Compound & Method & q$_{Bader}$(ads) [e] & Adsorption-induced work function change at a coverage of one adsorbate per 1.01 nm² [eV] & top harmonic vibrational frequency of the adsorbed species [1/cm] \\
\hline
CH3CH2C(O)CHCHCHCH adsorbed on Rh(111) & rev-vdW-DF2 & -0.60 & -1.01 & 3027 \\